According to CCSD(T)//ωB97X-D3(BJ), the capture of a free electron by vapor-phase Ru(CO)<sub>3</sub>(OH<sub>2</sub>) with dissociation to Ru(CO)<sub>3</sub>⁻ + H<sub>2</sub>O (remark: not checked against measurements; some of this molecule's thresholds have a large triples correction) has a thermochemical threshold energy at 0 K of -0.80 eV. At the HSE06 level, Mg on Al's site next to O on N's site in wurtzite AlN (P63mc) (charge +1, spin 1/2, about Cs symmetry, nucleus: N with 4 Al at 1.89 to 1.90 Å, 2.92 Å from the atom with the most spin, mean of 2 alike) shows a net p spin on the atom (in its PAW sphere) of 0.044 electrons. At the HISS level, an N dangling bond (backed by two Si) with added H near the interface of Si3N4 on the polar faces of Al0.25Ga0.75N (3.4 Å into the amorphous Si3N4 from interface 2, the N face, (000-1), of Al0.25Ga0.75N against Si3N4) (remark: one site in one model; a lower structure may be missing; not checked against measurements) shows a passivation reaction energy (negative if exothermic) exchanging atoms with H2 molecules (Fermi level at mid-gap of Al0.25Ga0.75N) of -2.25 eV. According to DD-PBE0 on HSE06 geometries, the (W<sub>Hf</sub> + Zr<sub>Hf</sub>) complex in monoclinic hafnium oxide (charge +1, spin 1/2, about C1 symmetry, nucleus: Zr with 7 O at 2.04 to 2.29 Å, part of the defect, 3.45 Å from the atom with the most spin) (remark: hardly checked against measurements for such a metal; the isotropic part is numerically unsure by about 3 MHz; the isotropic part lacks core polarization) has an isotropic ⁹¹Zr hyperfine coupling a of -1.59 MHz. According to ωB97M-V with measured sublimation enthalpies and rev-vdW-DF2's formation energy of the solid, the reaction TaH3Cp2(g) + Si2H6(g) → TaSi2(s) + 2 CpH(g) + 7/2 H2(g) (remark: this method missed its lab check) has a reaction enthalpy at 298 K of -0.85 eV. According to r2SCAN on r2SCAN+rVV10 geometries, an N atom (bonded to H, C and Si, and to Si of the surface; donating an H bond to N; N-C 1.56 Å, N-Si 1.93 Å, N-surface Si 1.86 Å) of intact adsorbed SiH2(NHtBu)2 on adsorbate-free β-Si<sub>3</sub>N<sub>4</sub>(0001) (coverage 0.67 per nm²) (remark: the surface is metastable, as it has a lower form; partly dissociated, with a bond stretched by over 18%; at best metastable, as a reacted form is lower) has a Bader charge of N (ground state) of -1.65 e, a Bader charge of N (with the core hole, counting its charge) of -1.44 e and an adsorbate's gain of Bader electrons with the core hole (which overstates the charge transfer) of 0.22. At the HSE06 level, Cd on Ga's site next to a vacancy of N in wurtzite GaN (P63mc) (charge +1, spin 1/2, about Cs symmetry, nucleus: Ga with 3 N at 1.89 to 1.90 Å, 3.18 Å from the atom with the most spin, mean of 2 alike) (remark: this charge is never the stable one; the isotropic part lacks core polarization) shows an isotropic ⁶⁹Ga hyperfine coupling a of 52.1 MHz and an axial ⁶⁹Ga hyperfine coupling b (A∥ = a + 2b) of 28.2 MHz. At the HSE06 level, the (Bi<sub>Si</sub> + Pt<sub>Si</sub>) complex in silicon-I (charge 0, spin 1/2, about Cs symmetry, nucleus: Pt with 3 Si at 2.31 to 2.33 Å and 1 Bi at 2.65 Å, part of the defect and with the most spin) (remark: the ground state is unsure) shows a net spin on the atom (in its Voronoi cell) of 0.260 electrons, a net s spin on the atom (in its PAW sphere) of 0.019 electrons, a net p spin on the atom (in its PAW sphere) of 0.011 electrons and a net d spin on the atom (in its PAW sphere) of 0.138 electrons. At the B3LYP-D4/C-PCM level, the first transition state in the aqueous cleavage of the Si-Ge bond of SiH-Ge at a corner of a ten-atom cage cut from silicon and capped with H, as on a (111) face, with Si elsewhere (a cluster model of SiGe) by HF (3 further explicit waters, etchant at 1 mol/L, associative path; at this point: Si-F forms and H transfer) shows a Si-Ge distance (bond to the leaving group) of 2.625 Å, a magnitude of the imaginary frequency of 84 cm-1, a Si-F distance (forming bond) of 1.831 Å and an angle between the forming bond and the bond to the leaving group of 178 degrees. According to r2SCAN+rVV10//rev-vdW-DF2, the reaction 3 TiSi(s) + SiH3CH3(g) → 2 TiSi2(s) + TiC(s) + 3 H2(g) (remark: not checked against measurements) has an electronic reaction energy of 0.28 eV, a reaction free energy with each gas at 1 bar (200 °C) of -1.02 eV, a reaction free energy with each gas at 1 bar (300 °C) of -1.22 eV and a reaction free energy with each gas at 1 bar (400 °C) of -1.43 eV. According to ωB97M-V/SMD//B3LYP-D4, the aqueous cleavage of the Si-Si bond of Si(SiH3)(OH)2-SiH3 (a cluster model of silicon) by HF2⁻ (no further explicit waters, etchant at 1 mol/L, associative path) (remark: this method missed its lab check; with so few waters the separated reactants lie too high, so the etchant seems too reactive) has a Gibbs energy of the reactant complex relative to the separated reactants (25 °C) of -4.0 kJ/mol, a Gibbs energy of the first transition state relative to the separated reactants (Si-F forms, 25 °C) of 24.7 kJ/mol, a Gibbs energy of the intermediate relative to the separated reactants (adduct, 25 °C) of 11.1 kJ/mol, a Gibbs energy of the second transition state relative to the separated reactants (Si-Si breaks and 2 H transfers, 25 °C) of 29.3 kJ/mol and a Gibbs energy of the product complex relative to the separated reactants (25 °C) of -140.3 kJ/mol. At the DD-r2SCAN level, the (Bi<sub>Ge</sub> + S<sub>Ge</sub>) complex in α-germanium (net spin 0 μB at charge +1 and 1 μB at charge 0) (remark: it has rearranged away from the named sites; one charge is never the lowest (negative U)) shows a transition level above valence band (+1/0) of 0.61 eV and a transition level below conduction band (+1/0) of 0.09 eV.